Computed values

Zn3Cu2Y (P6/mmm) was studied in HSE06, where its DOS within ~0.4 eV of E_F equals 0.394 states/eV per atom. δ′-Ti2N (I41/amd) was studied in HSE03, where its DOS within ~0.4 eV of E_F equals 0.339 states/eV per atom. Within HSE12s, Sn5Ge5Si2 (Pm) is found to have a DOS within ~0.4 eV of E_F of 0.034 states/eV per atom. Within optB88-vdW, a neutral calcium vacancy (VCa) in Pd6NbCa (P4/mmm) (calculated in a cell of 32 atoms) (remark: doubtful) is found to have a DOS within ~0.4 eV of E_F of 0.618 states/eV per atom. Within r²SCAN, a neutral gallium interstitial (Ga(i)) in Ga5InMg6 (C2/m) (calculated in a cell of 24 atoms) is found to have a DOS within ~0.4 eV of E_F of 0.334 states/eV per atom. Within HSE12s, a neutral B interstitial in Ba2Pd6BSb (C2/m) (30-atom cell) (remark: doubtful: the average over energy may be far from the value at the Fermi level itself, and can even change the other way) is found to have a DOS within ~0.4 eV of E_F of 0.369 states/eV per atom. Copper substituting for gold (CuAu) (12-fold site) in AlAu5Mg (P4/mmm) (on 1 of 20 sublattice sites) was studied in mBEEF, where its DOS within ~0.4 eV of E_F equals 0.286 states/eV per atom. Within GGA-PBEsol, AgCuCd2Ti8 (Pmm2) is found to have a DOS within ~0.4 eV of E_F of 0.920 states/eV per atom, a Voigt–Reuss–Hill shear modulus of 38.86 GPa, a polycrystalline Young's modulus (Hill) of 104.9 GPa, a maximum zone-centre vibrational frequency of the computational cell of 286.0 1/cm, a Voigt-Reuss-Hill Poisson ratio ν_VRH of 0.349 and a polycrystalline longitudinal sound velocity of 5.088 km s⁻¹. Within HSE06, a neutral iridium vacancy (VIr) (site 3 of 3) in RhIr2W (Amm2) (calculated in a cell of 32 atoms) is found to have a DOS within ~0.4 eV of E_F of 0.460 states/eV per atom. Boron substituting for oxygen (BO) in Zr6NO (P-31c) (on 1 of 4 sublattice sites) was studied in HSE12s, where its DOS within ~0.4 eV of E_F equals 0.529 states/eV per atom. A neutral Cr vacancy in Nb2CrMn (P4/mmm) (32-atom cell) was studied in HSE06, where its DOS within ~0.4 eV of E_F equals 0.548 states/eV per atom. A neutral Ca vacancy in Ba3CaGa3 (P63/mmc) (42-atom cell) was studied in rev-vdW-DF2, where its DOS within ~0.4 eV of E_F equals 0.660 states/eV per atom. Within r²SCAN, Sn4Pd (C2/m) is found to have a DOS within ~0.4 eV of E_F of 0.430 states/eV per atom. Within r2SCAN+D3(BJ), a neutral indium vacancy (VIn) (site 1 of 2) in SnIn3 (P4/mmm) (calculated in a cell of 32 atoms) (remark: doubtful) is found to have a DOS within ~0.4 eV of E_F of 0.469 states/eV per atom. Tin substituting for lead (SnPb) in TiRu2PbO6 (R3) (on 1 of 4 sublattice sites) was studied in r²SCAN, where its DOS within ~0.4 eV of E_F equals 0.358 states/eV per atom, its spin polarization near E_F equals -58.88 %, its total spin magnetic moment of the cell equals 6 μB and its maximum local spin moment equals 0.832 μB. AlTiLaGe2 (I-4m2) was studied in rVV10, where its DOS within ~0.4 eV of E_F equals 0.778 states/eV per atom. Within HSE06, a neutral hafnium vacancy (VHf) in HfInCuO4 (Pmc21) (calculated in a cell of 28 atoms) is found to have a DOS within ~0.4 eV of E_F of 0.040 states/eV per atom. Within r²SCAN, Nb2Mo2C3 (C2/m) (remark: doubtful: the cell may not be fully relaxed) is found to have a DOS within ~0.4 eV of E_F of 0.407 states/eV per atom. Within MS2, tin substituting for carbon (SnC) (next to 1 Si and 3 W) in WSi2C3 (P3m1) (8.33% Sn-doped) (remark: doubtful: the cells may differ in a second way, such as a distortion that only some of them made, so their differences needn't come from the stated change) is found to have a DOS within ~0.4 eV of E_F of 0.238 states/eV per atom. Within optB88-vdW, tantalum substituting for yttrium (TaY) in AlY3O (Pm-3m) (on 1 of 24 sublattice sites) is found to have a DOS within ~0.4 eV of E_F of 0.572 states/eV per atom. Within GGA-PBEsol, aluminum substituting for molybdenum (AlMo) in CrMoBa2O6 (Fm-3m) (on 1 of 4 sublattice sites) is found to have a DOS within ~0.4 eV of E_F of 0.209 states/eV per atom, a spin polarization near E_F of 21.85 %, a total spin magnetic moment of the cell of 10.61 μB and a maximum local spin moment of 2.183 μB. Within WC, Ga6CoBa (P4/mmm) is found to have a DOS within ~0.4 eV of E_F of 0.505 states/eV per atom. Within r2SCAN+D4+SOC, selenium substituting for tellurium (SeTe) in In3SbTe2 (P-3m1) (on 1 of 8 sublattice sites) is found to have a DOS within ~0.4 eV of E_F of 0.311 states/eV per atom. Platinum substituting for palladium (PtPd) (next to 6 Sn and 3 Y) in SnPdY (P31m) (on 1 of 9 sublattice sites) was studied in v2-sregTM, where its DOS within ~0.4 eV of E_F equals 0.408 states/eV per atom.